Simulation summary

Within GLLB-SC, orthorhombic ordered ZnS0.25Se0.5Te0.25 (space group Pmm2) is found to have a mean electron effective mass of 0.14 electron masses.
Within DFT (PBE), Sr2MgGe2O7 (space group P-421m) (+0.5% uniaxial strain along [001]) is found to have a mean electron effective mass of 0.40 electron masses.
Within r2SCAN meta-GGA, thenardite (disodium sulfate) (+3% biaxial strain in the (001) plane, other dimensions held) is found to have a mean electron effective mass of 0.53 electron masses.
rhombohedral ordered Mg0.5Zn0.5O (space group R-3m) (+2% biaxial strain in the (0001) plane, other dimensions held) was studied in GLLB-SC, where its mean electron effective mass equals 0.31 electron masses.
Within PBE+D3(BJ), orthorhombic InB5N3P3 (space group Amm2) is found to have a mean electron effective mass of 0.13 electron masses.
monoclinic Ga2AlP2Sb (space group Cm) was studied in DFT (PBE), where its mean electron effective mass equals 0.22 electron masses.
orthorhombic ordered Sn0.25Ge0.25Si0.5O2 (space group Cmmm) was studied in DFT (PBE), where its mean electron effective mass equals 0.29 electron masses.
tetragonal ordered Hf0.5Zr0.5O2 (space group P-4m2) (+2% uniaxial strain along [110]) was studied in vdW-DF2, where its mean electron effective mass equals 0.94 electron masses.
Within r²SCAN+rVV10, In2ClI (space group Amm2) (+1.5% uniaxial strain along [010]) (remark: doubtful: the result may have an error that comes from the set-up or the analysis) is found to have a mean electron effective mass of 0.27 electron masses.
Ba4Ti2PtO10 (space group Cmce) (+1% uniaxial strain along [010]) was studied in DFT (PBEsol) (remark: doubtful), where its mean electron effective mass equals 1.60 electron masses.
Within TPSS, BaSrZr2O6 (space group Fm-3m) is found to have a mean electron effective mass of 0.47 electron masses.
SnGe3Si2N8 (space group Pm) (+1.6% uniaxial strain along [100]) was studied in DFT (PBEsol), where its mean electron effective mass equals 0.31 electron masses.
monoclinic InAl5N6 (space group Cm) (-1.5% uniaxial strain along [100], other dimensions held) was studied in DFT (PBEsol), where its mean electron effective mass equals 0.29 electron masses.
Within vdW-DF-C09, orthorhombic CaCdZn2O4 (space group Amm2) (-1.5% biaxial strain in the (010) plane) is found to have a mean electron effective mass of 0.21 electron masses.
hexagonal ordered W0.5Mo0.5Te2 (space group P-6m2) (-0.75% biaxial strain in the (0001) plane) was studied in rev-vdW-DF2, where its mean electron effective mass equals 0.43 electron masses.
Within DFT (PBEsol), tetragonal GeHf5N8 (space group I-4) is found to have a mean electron effective mass of 0.67 electron masses.